Computed values

With r²SCAN with semicore states, we obtain for an O atom (bonded to 1 In and 3 Zn at 1.88 to 2.16 Å) in a-InGaZnO4 (cooling rate 270 K/ps) (pristine, quenched model 4) (remark: such values missed their lab check; a learned potential made the glass) a ¹⁷O NMR quadrupolar coupling parameter C_Q of 2.39 MHz.
With DFT (r2SCAN), we obtain for an O atom (bonded to 4 In; 2.96 Å from the defect) at an O vacancy holding one H (charge -1; as H on metal; the missing O was bonded to 3 In and 1 Zn; nearest metals In at 1.7 Å, In at 2.1 Å, In at 2.5 Å, In at 2.7 Å and Zn at 3.7 Å) in amorphous indium gallium zinc oxide with an atomic ratio of In:Ga:Zn = 3:1:2 (remark: such values missed their lab check; a learned potential made the glass; it may ionize in a larger cell; metals trap two of the electrons, and in HSE06 such forms are almost never as stable as charge +1) a ¹⁷O NMR quadrupolar coupling parameter C_Q of 2.66 MHz and an EFG asymmetry parameter η of 0.49.